First-principles data

Compound & Theory & Remark & W$_{sep}$ [J/m^2] \\
\hline
P6/mmm ThIr5(10-10) on I4/mmm Bi2O2Se(112) & r2SCAN+rVV10 & this method failed a lab check: work of separation & 2.26 \\